Simulation summary

Q: What does RPBE on r2SCAN geometries give for the recoil ejection of OH from the surface of hydroxylated α-Al2O3(0001), with 5.1 terminal OH and 5.1 bridging OH per nm² (outward momentum normal to the surface imparted to the entire OH moiety, attached via 1 O–Al bond with its O lying 0.61 Å beneath the topmost atom, 1.37 nm² simulation cell, 0 K) (remark: not checked against measurements)?
A: The ΔE for removal of neutral OH to infinity (all atoms frozen) is 5.62 eV.

Q: What does PBEsol on r2SCAN geometries give for the recoil ejection of WF from the surface of initially bare W(110), then modified (added F: 4.7 per nm²) (kick along the outward normal to the group WF as a whole with ligands that it shared with its neighbours, which has 10 W-W, 1 W-F and 1 F-W bonds to the surface and whose W lies 1.52 Å below the highest atom, 0.85 nm² cell at 0 K) (remark: the same calculation in r2SCAN missed its lab check on differences between elements' cohesive energies)?
A: The ΔE for removal of neutral WF to infinity (all atoms frozen) is 10.99 eV.

Q: What does HSE06 on r2SCAN geometries give for the recoil ejection of Hf from the surface of hydroxylated monoclinic HfO2(001), with 7.6 bridging OH per nm², then modified (OH replaced by F: 0.9 per nm²) (kick along the outward normal to Hf, 5 Hf-O and 1 Hf-F bonds to the surface, 1.75 Å below the highest atom, 1.06 nm² cell at 0 K) (remark: not checked against measurements)?
A: The neutral Hf removal energy at frozen geometry is 25.16 eV.

Task: estimate the RPBE on r2SCAN geometries result for the recoil ejection of F from the surface of fluorinated bixbyite In2O3(111), with 10.1 F per nm² (PKA: F with 2 F–In bonds to the surface, depth from topmost atom: 0.39 Å, direction: outward normal, cell: 1.78 nm², temperature: 0 K) (remark: not checked against measurements).
Answer: neutral F removal energy at frozen geometry 4.60 eV